DFT results

Within r2SCAN with HSE06 band edges, substitutional Si on the Ga site in 2H-GaP (remark: further charges may be stable) is found to have a (+/−) thermodynamic transition level above the valence band edge of 2.10 eV and a (+/−) thermodynamic transition level below the conduction band edge of 0.07 eV.
Within r2SCAN+rVV10 with HSE06 band edges, Cl on O's site in TiSnO3 (P21/m) (site 2e at 0.81 0.25 0.33) is found to have a (+/0) thermodynamic transition level above the valence band edge of 1.99 eV, a (+/0) thermodynamic transition level below the conduction band edge of 1.10 eV, a (0/−) thermodynamic transition level above the valence band edge of 2.60 eV and a (0/−) thermodynamic transition level below the conduction band edge of 0.49 eV.
Within HSE06, substitutional Al on the Mg site in ordered Mg0.5Cd0.5GeAs2 (I-4, tetragonal) (remark: further charges may be stable) is found to have a (+/0) thermodynamic transition level above the valence band edge of 1.11 eV and a (+/0) thermodynamic transition level below the conduction band edge of 0.00 eV.
A vacant S site in BaCu2GeS4 (P3121, trigonal) (6c site (0.05, 0.53, 0.05)) was studied in DD-RSH-CAM (remark: further charges may be stable), where its (2+/+) thermodynamic transition level above the valence band edge equals 0.19 eV, its (2+/+) thermodynamic transition level below the conduction band edge equals 2.88 eV, its (+/0) thermodynamic transition level above the valence band edge equals 0.57 eV and its (+/0) thermodynamic transition level below the conduction band edge equals 2.49 eV.
Within r2SCAN with HSE06 band edges, C on O's site in La4SiO8 (Pnma) (site 4c at 0.34 0.25 0.76) (remark: further charges may be stable) is found to have a (−/2−) thermodynamic transition level above the valence band edge of 3.49 eV and a (−/2−) thermodynamic transition level below the conduction band edge of 2.21 eV.
O on F's site in YF3 (P63/m) was studied in DD-RSH-CAM (remark: further charges may be stable), where its (3+/2+) thermodynamic transition level above the valence band edge equals 1.73 eV, its (3+/2+) thermodynamic transition level below the conduction band edge equals 12.56 eV, its (2+/+) thermodynamic transition level above the valence band edge equals 4.00 eV, its (2+/+) thermodynamic transition level below the conduction band edge equals 10.29 eV, its (+/0) thermodynamic transition level above the valence band edge equals 4.17 eV and its (+/0) thermodynamic transition level below the conduction band edge equals 10.12 eV.
Within HSE06, Mg on Ga's site in Ga4Sb3As (P-43m) is found to have a (0/−) thermodynamic transition level above the valence band edge of 0.02 eV and a (0/−) thermodynamic transition level below the conduction band edge of 0.45 eV.
Substitutional N on the Se site in ordered Mg0.75Hg0.25Se (P-43m, cubic) was studied in HSE06, where its (+/−) thermodynamic transition level above the valence band edge equals 0.73 eV and its (+/−) thermodynamic transition level below the conduction band edge equals 1.60 eV.